Calculated properties

Compound	Space group	Functional	Remark	Result
Cu8MgZn2	Immm	r2SCAN	-	CIELAB lightness L* 92; CIELAB red-green coordinate a* -1; b* value 17; chroma (C*ab) 17
Co3Ta2Zn2	R-3m	r2SCAN	-	abs(CQ) for Zn 9.33 MHz; highest pure quadrupole resonance frequency of zinc 2.80 MHz
GeLa8P5	I-4	r2SCAN+rVV10	-	average Bader charge of La 1.37 e; average Bader charge of Ge -1.81 e; average Bader charge of P -1.82 e
GeTi2	I4/mmm	r2SCAN	metallic, and in good metals electrons carry most of the heat	Wiedemann–Franz electronic thermal conductivity at 300 K 15 W m-1 K-1; K/G 1.98; longitudinal elastic wave velocity (vl) 6.16 km/s; transverse wave speed cT 3.39 km/s; average elastic wave velocity vm 3.78 km/s; TD 444 K; minimum phonon thermal conductivity 1.1 W m-1 K-1
Ba2NiCuZn6	Fm-3m	r2SCAN	-	interband ε2 at 0.5 eV 8.7; interband ε2 at 0.75 eV 27; interband ε2 at 1 eV 10; interband ε2 at 1.25 eV 8.9; interband ε2 at 1.5 eV 11; interband ε2 at 2 eV 27
C11H16N4O2S	P-1	r2SCAN+rVV10	-	electron effective mass m* 21.00 mₑ
AlCr8Nb3	P3m1	r2SCAN	-	unscreened plasma frequency 2.76 eV; RMS Fermi velocity 2.64 ×10⁵ m/s; ρλ 18.8 ×10⁻¹⁶ Ω m²; lowest plasma frequency ωp 2.22 eV; max. plasma freq. 2.99 eV; ρ0λ along the best axis 17.4 ×10⁻¹⁶ Ω m²
P2Rh2Y	P4/nmm	r2SCAN	-	interband ε2 at 0.5 eV 40; interband ε2 at 0.75 eV 29; interband ε2 at 1 eV 20; interband ε2 at 1.25 eV 18; interband ε2 at 1.5 eV 18; interband ε2 at 2 eV 16
CaInNbO5	C2/c	r2SCAN shifted to the HSE06 gap	-	refractive index at 589 nm nearly normal to the bc plane 2.00; nb(589 nm) 2.01; n at 589 nm along the indicatrix axis 3° from the crystallographic c axis 2.04
C19H18O	C2	r2SCAN+rVV10	-	formation energy from the elements -0.05 eV per atom
CsBa2LaBr8	Pmmm	r2SCAN	-	r2SCAN band gap before spin-orbit correction 3.04 eV
CrF6Pd	P-1	r2SCAN+U	-	electron effective mass m* 38.00 mₑ